Calculated properties

When palladium silicide (Fm-3m) is calculated with DFT-PBEsol, the density of electronic states g(E) within roughly 0.2 eV on either side of the Fermi level is 0.585 states/eV per atom and the average electron speed at the Fermi level is 5.586 10⁵ m/s.
When PdAgSn4 (P4/mmm) is calculated with DFT-r2SCAN, the stiffness matrix element C33 is 88.48 GPa, the stiffness matrix element C44 is 9.50 GPa, the Poisson's ratio (Voigt–Reuss–Hill average) is 0.419, the v_L (polycrystal) is 3.387 km/s, the polycrystalline transverse sound velocity is 1.265 km/s and the Debye characteristic temperature from elastic data is 148.1 K.
When CsK2AsO4 (I-42m) is calculated with r2SCANh, the calculated minimum direct energy gap is 5.005 eV.
We ran SevenNet-l3i5 (machine-learned potential) on FeCo2S4 (C2/m) and found that its frequency of the lowest Γ-point optical mode (negative values denote imaginary frequencies) is 105.6 cm⁻¹.
We ran DFT-r2SCAN on Pd2CuSn (Pmmn) and found that its cell parameter a is 4.577 Å, its b is 5.749 Å, its cell parameter along the c axis is 4.681 Å, its mass per unit volume is 10.65 g/cm3 and its average nearest-neighbor distance is 2.731 Å. Experimentally, Pd2CuSn (cabriite, Pmmm) has a density of 10.73 g/cm³ (X-ray density).
We ran WC on RbPbRhF6 (F-43m) (at 6 GPa) and found that its effective mass of electrons is 0.76 m_0.
We ran DFT-HSE06 on CsTlRuBr6 (P4/nmm) and found that its net magnetization is 0.22 μB per atom.
When Sr2RuPdZn (Imm2) is calculated with DFT-PBEsol, the E_f is -0.14 eV/atom.